Calculated properties

According to r2SCAN, the (100) surface of MgBe2Se3 (Cmc21) has a surface energy of 0.41 J/m2.

At the HSE06 level, TeSO5 (P-1) shows a computed band gap of 4.81 eV.

At the r2SCAN level, PtCuGa4 (P4/mmm) shows a resistivity at 300 K of a square wire 8 nm wide in r2SCAN of 20.6 μΩ cm.

According to r2SCAN, the samarium indium germanide Sm2InGe2 (P4/mbm) has a plasma energy in r2SCAN of 3.50 eV, a resistivity at 300 K of a square wire 8 nm wide in r2SCAN of 48.9 μΩ cm, a phonon-limited resistivity at 77 K by Ziman's formula in r2SCAN of 9.91 μΩ cm, a Drude lifetime of the electrons at 300 K in r2SCAN of 7.8 fs, a rise of the phonon-limited resistivity with temperature at 300 K in r2SCAN of 0.349 % per K and a ratio of the highest to the lowest resistivity by direction of 1.83.

According to r2SCAN, the (111) surface of Gd3GaO (Pm-3m) has a work function of 3.51 eV.

According to r2SCAN, the cesium copper selenide CsCu4Se3 (P4/mmm) has an energy of formation of -0.47 eV/atom.

At the a photodiode's simulation (drift-diffusion, with HSE06's gap and AMSET on r2SCAN's bands) level, calcium monoaluminate (P21/m) (remark: for evenly absorbed light, since the calculation absorbs none) shows a photodiode bandwidth of 2.79 GHz and a saturation current density of 660.8 A/cm².

At the HSE06 level, inverse spinel FeGa2O4 (Imma) shows a computed band gap of 1.20 eV.

At the r2SCAN level, the barium zinc nitride Ba2ZnN2 (I4/mmm) shows a lattice thermal conductivity along a at 300 K by the Boltzmann equation in r2SCAN of 2.63 W/(m K), a lattice thermal conductivity along b at 300 K by the Boltzmann equation in r2SCAN of 2.63 W/(m K), a lattice thermal conductivity along c at 300 K by the Boltzmann equation in r2SCAN of 3.25 W/(m K), a free path beyond which half of the heat is carried at 300 K by the Boltzmann equation in r2SCAN of 7.9 nm, a mean lattice thermal conductivity with one isotope of each element at 300 K by the Boltzmann equation in r2SCAN of 2.85 W/(m K) and a share of the heat-carrying phonons' scattering that is by four-phonon collisions at 300 K by the Boltzmann equation in r2SCAN of 15.0 %.

At the rev-vdW-DF2 level, Th2AsI2 (R-3m) shows a net moment of 0.00 μB/atom.

At the HSE06 with spin-orbit coupling level, orthorhombic CsCu5S3 shows a density-of-states mass of the n side's electrons of 1.36 mₑ and a computed excess of its least direct gap over that gap of 0.02 eV.

In the lab, ZrSiO4 (I41/amd) shows an electronic permittivity of 3.84 (zircon, at optical frequencies, approximate). At the r2SCANh level, ZrSiO4 (I41/amd) shows an electronic permittivity of 3.71, a lowest optical vibration at Γ of 141 cm⁻¹ and a highest vibration at Γ, with the longitudinal shift of 1116 cm⁻¹.